{"formula": "Ce-doped tetragonal HfO2 (P42/nmc) with 6.25% of the cation sites substituted", "case": "Hf30Ce2O64 SQS supercell, one configuration, matched to the polar phase's (111) plane at -2% biaxial strain, own lowest-energy orientation", "xc": "HSE06 on r2SCAN+rVV10 geometries", "remark": "not checked against measurements; the tetragonal cell is distorted, and is tetragonal only on average", "highest filled level relative to the polar Pca21 film's (aligned at the anions) [eV]": -0.13, "lowest empty level relative to the polar Pca21 film's (aligned at the anions) [eV]": -0.25}
{"formula": "antipolar orthorhombic (Pbca) HfO2 with Ba on 3.12% of the cation sites and compensating vacancies on 1.56% of the O sites", "case": "clamped to the polar phase's (111) plane at +3% biaxial strain, in its own lowest orientation, one quasi-random Hf31BaO63 cell", "xc": "HSE06 on r2SCAN+rVV10 geometries", "remark": "not checked against measurements", "highest filled level relative to the polar Pca21 film's (aligned at the anions) [eV]": -0.01, "lowest empty level relative to the polar Pca21 film's (aligned at the anions) [eV]": 0.10}
{"formula": "polar orthorhombic (Pca21) HfO2 with Mg on 3.12% of the cation sites and compensating vacancies on 1.56% of the O sites", "case": "clamped to the polar phase's (111) plane at +3% biaxial strain, in its own lowest orientation, one quasi-random Hf31MgO63 cell", "xc": "HSE06 on r2SCAN+rVV10 geometries", "remark": "not checked against measurements", "highest filled level relative to the polar Pca21 film's (aligned at the anions) [eV]": 0.00, "lowest empty level relative to the polar Pca21 film's (aligned at the anions) [eV]": 0.00}
{"formula": "P21/c monoclinic phase of Hf0.5Zr0.5O2 with Gd dopants at 6.25% of cation sites and charge-neutralizing O vacancies at 1.56% of sites", "case": "Hf15Zr15Gd2O63 SQS supercell, one configuration, matched to the polar phase's (001) plane at -2% biaxial strain, own lowest-energy orientation", "xc": "HSE06 on r2SCAN+rVV10 geometries", "remark": "not checked against measurements; 4f levels left out", "highest filled level relative to the polar Pca21 film's (aligned at the anions) [eV]": -0.08, "lowest empty level relative to the polar Pca21 film's (aligned at the anions) [eV]": 0.35}
{"formula": "Ba-substituted Pbca ZrO2 (antipolar orthorhombic), Ba/(all cations) = 3.12%, compensating O vacancy site fraction = 1.56%", "case": "Zr31BaO63 SQS supercell, one configuration, matched to the polar phase's (001) plane at +3% biaxial strain, own lowest-energy orientation", "xc": "HSE06 on r2SCAN+rVV10 geometries", "remark": "not checked against measurements", "highest filled level relative to the polar Pca21 film's (aligned at the anions) [eV]": -0.15, "lowest empty level relative to the polar Pca21 film's (aligned at the anions) [eV]": 0.02}
{"formula": "Ce-doped tetragonal Hf0.5Zr0.5O2 (P42/nmc) with 6.25% of the cation sites substituted", "case": "Hf15Zr15Ce2O64 SQS supercell, one configuration, matched to the polar phase's (001) plane at 0% biaxial strain, own lowest-energy orientation", "xc": "HSE06 on r2SCAN+rVV10 geometries", "remark": "not checked against measurements", "highest filled level relative to the polar Pca21 film's (aligned at the anions) [eV]": -0.19, "lowest empty level relative to the polar Pca21 film's (aligned at the anions) [eV]": 0.06}
{"formula": "orthorhombic HfO2 (space group Pbca, antipolar)", "case": "film constrained in plane to the (011) net of the polar phase, biaxially strained by -2%, in its own energetically favored orientation", "xc": "HSE06 on r2SCAN+rVV10 geometries", "remark": "not checked against measurements", "highest filled level relative to the polar Pca21 film's (aligned at the anions) [eV]": -0.15, "lowest empty level relative to the polar Pca21 film's (aligned at the anions) [eV]": -0.18}
{"formula": "polar orthorhombic (Pca21) Hf0.5Zr0.5O2", "case": "clamped to the polar phase's (111) plane at -1% biaxial strain, in its own lowest orientation, one quasi-random Hf16Zr16O64 cell", "xc": "HSE06 on r2SCAN+rVV10 geometries", "remark": "not checked against measurements", "highest filled level relative to the polar Pca21 film's (aligned at the anions) [eV]": 0.00, "lowest empty level relative to the polar Pca21 film's (aligned at the anions) [eV]": 0.00}